Relaxed structures from a DFT study of InP (P63mc); wurtzite structure, in shear on (0001) along [2-1-10]

They can include metastable forms, forms that only their symmetry keeps from distorting, and reference structures, such as a clean host or a free molecule. Many lattices were held, and may come from another functional.

The crystal (InP), relaxed in r2SCAN with its shear strain held at 1.4% and its other strains free:
{"group": "Cc", "cell": {"a": 4.167, "b": 7.221, "c": 6.846, "beta": 90.8}, "sites": [["In", "4a", 0.4989, 0.1666, 0.9987], ["P", "4a", 0.0011, 0.3334, 0.1243]]}

The crystal (InP), relaxed in r2SCAN with its shear strain held at 3.5% and its other strains free:
{"group": "Cc", "cell": {"a": 4.165, "b": 7.222, "c": 6.849, "beta": 92.0}, "sites": [["In", "4a", 0.4974, 0.1668, 0.9986], ["P", "4a", 0.0026, 0.3337, 0.1244]]}

The crystal (InP), relaxed in r2SCAN with its shear strain held at 7% and its other strains free:
{"group": "Cc", "cell": {"a": 4.156, "b": 7.231, "c": 6.862, "beta": 94.0}, "sites": [["In", "4a", 0.4948, 0.1673, 0.9983], ["P", "4a", 0.0052, 0.3349, 0.1247]]}

The crystal (InP), relaxed in r2SCAN with its shear strain held at 10.5% and its other strains free:
{"group": "Cc", "cell": {"a": 4.139, "b": 7.245, "c": 6.884, "beta": 95.99}, "sites": [["In", "4a", 0.492, 0.168, 0.9978], ["P", "4a", 0.008, 0.3368, 0.1252]]}

The crystal (InP), relaxed in r2SCAN with its shear strain held at 14% and its other strains free:
{"group": "Cc", "cell": {"a": 4.117, "b": 7.264, "c": 6.914, "beta": 97.97}, "sites": [["In", "4a", 0.0108, 0.3312, 0.503], ["P", "4a", 0.4892, 0.1608, 0.374]]}

The crystal (InP), relaxed in r2SCAN with its shear strain held at 17.5% and its other strains free:
{"group": "Cc", "cell": {"a": 4.093, "b": 7.281, "c": 6.951, "beta": 99.92}, "sites": [["In", "4a", 0.0139, 0.3302, 0.5039], ["P", "4a", 0.4861, 0.1581, 0.3731]]}

The crystal (InP), relaxed in r2SCAN with its shear strain held at 21% and its other strains free:
{"group": "Cc", "cell": {"a": 4.064, "b": 7.304, "c": 6.992, "beta": 101.86}, "sites": [["In", "4a", 0.4827, 0.1708, 0.995], ["P", "4a", 0.0173, 0.3451, 0.128]]}

The crystal (InP), relaxed in r2SCAN with its shear strain held at 24.5% and its other strains free:
{"group": "Cc", "cell": {"a": 4.036, "b": 7.324, "c": 7.036, "beta": 103.79}, "sites": [["In", "4a", 0.479, 0.1714, 0.9937], ["P", "4a", 0.021, 0.3477, 0.1293]]}

The crystal (InP), relaxed in r2SCAN with its shear strain held at 28% and its other strains free:
{"group": "Cc", "cell": {"a": 4.005, "b": 7.344, "c": 7.085, "beta": 105.69}, "sites": [["In", "4a", 0.0251, 0.3283, 0.5077], ["P", "4a", 0.4749, 0.1497, 0.3693]]}

The crystal (InP), relaxed in r2SCAN with its shear strain held at 35% and its other strains free:
{"group": "Cc", "cell": {"a": 3.936, "b": 7.384, "c": 6.959, "beta": 102.79}, "sites": [["In", "4a", 0.2263, 0.0795, 0.0113], ["P", "4a", 0.1507, 0.3959, 0.8657]]}

The crystal (InP), relaxed in r2SCAN with its shear strain held at 33.25% and its other strains free:
{"group": "Cc", "cell": {"a": 3.953, "b": 7.376, "c": 7.001, "beta": 103.86}, "sites": [["In", "4a", 0.2282, 0.0787, 0.0103], ["P", "4a", 0.1488, 0.3962, 0.8667]]}

The crystal (InP), relaxed in r2SCAN with its shear strain held at 31.5% and its other strains free:
{"group": "Cc", "cell": {"a": 3.97, "b": 7.366, "c": 7.043, "beta": 104.93}, "sites": [["In", "4a", 0.2703, 0.0783, 0.9905], ["P", "4a", 0.3527, 0.3971, 0.1325]]}

The crystal (InP), relaxed in PBEsol with its shear strain held at 1.4% and its other strains free:
{"group": "Cc", "cell": {"a": 4.148, "b": 7.186, "c": 6.811, "beta": 90.8}, "sites": [["In", "4a", 0.4989, 0.1667, 0.9988], ["P", "4a", 0.0011, 0.3334, 0.1242]]}

The crystal (InP), relaxed in PBEsol with its shear strain held at 3.5% and its other strains free:
{"group": "Cc", "cell": {"a": 4.146, "b": 7.189, "c": 6.815, "beta": 92.0}, "sites": [["In", "4a", 0.0027, 0.3332, 0.5013], ["P", "4a", 0.4973, 0.1663, 0.3757]]}

The crystal (InP), relaxed in PBEsol with its shear strain held at 7% and its other strains free:
{"group": "Cc", "cell": {"a": 4.135, "b": 7.198, "c": 6.829, "beta": 94.0}, "sites": [["In", "4a", 0.4946, 0.1673, 0.9983], ["P", "4a", 0.0054, 0.3349, 0.1247]]}

The crystal (InP), relaxed in PBEsol with its shear strain held at 10.5% and its other strains free:
{"group": "Cc", "cell": {"a": 4.12, "b": 7.211, "c": 6.849, "beta": 95.99}, "sites": [["In", "4a", 0.4918, 0.168, 0.9978], ["P", "4a", 0.0082, 0.3368, 0.1252]]}

The crystal (InP), relaxed in PBEsol with its shear strain held at 14% and its other strains free:
{"group": "Cc", "cell": {"a": 4.098, "b": 7.23, "c": 6.876, "beta": 97.97}, "sites": [["In", "4a", 0.4888, 0.1691, 0.9971], ["P", "4a", 0.0112, 0.3394, 0.1259]]}

The crystal (InP), relaxed in PBEsol with its shear strain held at 17.5% and its other strains free:
{"group": "Cc", "cell": {"a": 4.072, "b": 7.251, "c": 6.911, "beta": 99.93}, "sites": [["In", "4a", 0.4856, 0.1704, 0.9961], ["P", "4a", 0.0144, 0.3425, 0.1269]]}

The crystal (InP), relaxed in PBEsol with its shear strain held at 21% and its other strains free:
{"group": "Cc", "cell": {"a": 4.044, "b": 7.274, "c": 6.948, "beta": 101.88}, "sites": [["In", "4a", 0.482, 0.1715, 0.9949], ["P", "4a", 0.018, 0.3457, 0.1281]]}

The crystal (InP), relaxed in PBEsol with its shear strain held at 24.5% and its other strains free:
{"group": "Cc", "cell": {"a": 4.013, "b": 7.296, "c": 6.988, "beta": 103.81}, "sites": [["In", "4a", 0.4781, 0.1722, 0.9936], ["P", "4a", 0.0219, 0.3486, 0.1294]]}

The crystal (InP), relaxed in PBEsol with its shear strain held at 31.5% and its other strains free:
{"group": "Cc", "cell": {"a": 3.946, "b": 7.338, "c": 6.982, "beta": 104.94}, "sites": [["In", "4a", 0.2281, 0.0777, 0.0099], ["P", "4a", 0.1489, 0.3966, 0.8671]]}

The crystal (InP), relaxed in PBEsol with its shear strain held at 29.75% and its other strains free:
{"group": "Cc", "cell": {"a": 3.963, "b": 7.329, "c": 7.032, "beta": 105.99}, "sites": [["In", "4a", 0.27, 0.0773, 0.9911], ["P", "4a", 0.353, 0.3974, 0.1319]]}

The crystal (InP), relaxed in PBEsol with its shear strain held at 28% and its other strains free:
{"group": "Cc", "cell": {"a": 3.981, "b": 7.32, "c": 7.032, "beta": 105.74}, "sites": [["In", "4a", 0.0263, 0.3276, 0.5079], ["P", "4a", 0.4737, 0.1488, 0.3691]]}

The crystal (InP), relaxed in RPBE with the lattice free:
{"group": "P6_3mc", "cell": {"a": 4.248, "c": 6.967}, "sites": [["In", "2b", "1/3", "2/3", 0.001], ["P", "2b", "1/3", "2/3", 0.376]]}

The crystal (InP), relaxed in RPBE with its shear strain held at 1.4% and its other strains free:
{"group": "Cc", "cell": {"a": 4.248, "b": 7.36, "c": 6.968, "beta": 90.8}, "sites": [["In", "4a", 0.4992, 0.1666, 0.999], ["P", "4a", 0.0008, 0.3334, 0.124]]}

The crystal (InP), relaxed in RPBE with its shear strain held at 3.5% and its other strains free:
{"group": "Cc", "cell": {"a": 4.245, "b": 7.361, "c": 6.972, "beta": 92.0}, "sites": [["In", "4a", 0.4977, 0.1667, 0.9989], ["P", "4a", 0.0023, 0.3336, 0.1241]]}

The crystal (InP), relaxed in RPBE with its shear strain held at 7% and its other strains free:
{"group": "Cc", "cell": {"a": 4.236, "b": 7.369, "c": 6.988, "beta": 94.0}, "sites": [["In", "4a", 0.4953, 0.167, 0.9985], ["P", "4a", 0.0047, 0.3346, 0.1245]]}

The crystal (InP), relaxed in RPBE with its shear strain held at 10.5% and its other strains free:
{"group": "Cc", "cell": {"a": 4.221, "b": 7.382, "c": 7.012, "beta": 95.99}, "sites": [["In", "4a", 0.4928, 0.1675, 0.9981], ["P", "4a", 0.0072, 0.3362, 0.1249]]}

The crystal (InP), relaxed in RPBE with its shear strain held at 14% and its other strains free:
{"group": "Cc", "cell": {"a": 4.202, "b": 7.398, "c": 7.044, "beta": 97.96}, "sites": [["In", "4a", 0.4902, 0.1679, 0.9974], ["P", "4a", 0.0098, 0.3381, 0.1256]]}

The crystal (InP), relaxed in RPBE with its shear strain held at 17.5% and its other strains free:
{"group": "Cc", "cell": {"a": 4.177, "b": 7.416, "c": 7.087, "beta": 99.91}, "sites": [["In", "4a", 0.0126, 0.3315, 0.5035], ["P", "4a", 0.4874, 0.1595, 0.3735]]}

The crystal (InP), relaxed in RPBE with its shear strain held at 21% and its other strains free:
{"group": "Cc", "cell": {"a": 4.15, "b": 7.437, "c": 7.131, "beta": 101.84}, "sites": [["In", "4a", 0.4844, 0.169, 0.9956], ["P", "4a", 0.0156, 0.343, 0.1274]]}

The crystal (InP), relaxed in RPBE with its shear strain held at 24.5% and its other strains free:
{"group": "Cc", "cell": {"a": 4.121, "b": 7.459, "c": 7.184, "beta": 103.74}, "sites": [["In", "4a", 0.481, 0.1693, 0.9944], ["P", "4a", 0.019, 0.3455, 0.1286]]}

The crystal (InP), relaxed in RPBE with its shear strain held at 28% and its other strains free:
{"group": "Cc", "cell": {"a": 4.089, "b": 7.48, "c": 7.239, "beta": 105.63}, "sites": [["In", "4a", 0.4773, 0.1691, 0.9931], ["P", "4a", 0.0227, 0.3476, 0.1299]]}

The crystal (InP), relaxed in RPBE with its shear strain held at 31.5% and its other strains free:
{"group": "Cc", "cell": {"a": 4.057, "b": 7.499, "c": 7.206, "beta": 104.98}, "sites": [["In", "4a", 0.2687, 0.0816, 0.9916], ["P", "4a", 0.3543, 0.4007, 0.1314]]}

The crystal (InP), relaxed in RPBE with its shear strain held at 35% and its other strains free:
{"group": "Cc", "cell": {"a": 4.022, "b": 7.518, "c": 7.122, "beta": 102.84}, "sites": [["In", "4a", 0.2722, 0.0828, 0.9899], ["P", "4a", 0.3508, 0.3995, 0.1331]]}

The crystal (InP), relaxed in RPBE with its shear strain held at 33.25% and its other strains free:
{"group": "Cc", "cell": {"a": 4.039, "b": 7.509, "c": 7.165, "beta": 103.91}, "sites": [["In", "4a", 0.2298, 0.0821, 0.0092], ["P", "4a", 0.1472, 0.3999, 0.8678]]}

The crystal (InP), relaxed in RPBE with its shear strain held at 30.1% and its other strains free:
{"group": "Cc", "cell": {"a": 4.07, "b": 7.493, "c": 7.24, "beta": 105.81}, "sites": [["In", "4a", 0.2674, 0.0812, 0.9922], ["P", "4a", 0.3556, 0.4012, 0.1308]]}
